First-principles data

GGA-PBEsol predicts that the (010) surface plane of magnesium zinc telluride (MgZn2Te3) [#9] (6.6 Å thick) has a CBM depth below vacuum of 3.54 eV.

GGA-PBEsol predicts that zirconium platinum nitride (Zr3PtN) [#63] has a heat of formation of -1.32 eV/atom.

r2SCAN+SOC predicts that a (10-11)-oriented Sn3As2S6 surface [#147] (13.2 Å thick) (remark: doubtful: it includes the strain energy of another functional's geometry) has a surface energy per unit area of 0.03 J/m2.

r²SCAN predicts that Nb replacing Ge in ilmenite-type magnesium metagermanate (1 in every 8 substituted) has an a-axis length of 4.997 Å, a c-axis lattice parameter of 13.74 Å, a mean distance between the dopant and its 6 nearest neighbours of 2.041 Å and a relative change in volume per atom of 2.177 %.

MACE-MPA-0 (machine-learned potential) gives BaAg2SnS3Se [#1] a Voigt–Reuss–Hill shear modulus of 14.04 GPa, an E_VRH of 36.55 GPa, a Poisson's ratio from the Hill-averaged bulk and shear moduli of 0.301, a polycrystalline P-wave velocity of 3.134 km s⁻¹, a polycrystalline transverse sound velocity of 1.672 km s⁻¹ and a θ_D^el of 186.0 K.

GGA-PBEsol predicts that Sc2Mn3Cd4 [Fmmm] (remark: doubtful: it relaxed to a cell whose proportions differ from the given one's by over 8%) has an electronic DOS in a window of about ±0.4 eV centered on the Fermi energy of 0.952 states/eV per atom, a spin polarisation of the electronic states near the Fermi level of -9.75 % and a highest spin moment of any atom of 2.292 Bohr magnetons.

HSE06+D3 gives a free-standing 2D crystal of W2MoS4Te2 [#8] (1L) a computed minimum direct band gap of 2.089 eV.

r²SCAN predicts that a (11-20)-oriented Al2B2P3As surface [#156] (3.5 Å thick) has an IP of 5.56 eV.

GGA-PBEsol gives the (100) surface of Rb2VCl3F [Immm] (10.5 Å film) (remark: not the ground state) a surface energy per unit area of 0.30 J/m2.

HSE predicts that Y replacing Zr in intermetallic Zr2Pd9Cu [#123] (1 in every 4 substituted) has a substitutional energy of 0.13 eV.

r²SCAN predicts that P replacing S in Ag2Al2STe3 [#5] (1 in every 6 substituted) has an a-axis length of 13.04 Å, a unit cell dimension b of 6.284 Å, a c-axis lattice parameter of 6.148 Å, a mean distance between the dopant and its 4 nearest neighbours of 2.374 Å and a relative change in volume per atom of -0.064 %.

HSE predicts that Ag substituting for Ni (4-fold site) in Ca2Ni3GaSi4 [C222] (1 in 9) has an electronic DOS in a window of about ±0.4 eV centered on the Fermi energy of 0.273 states/eV per atom.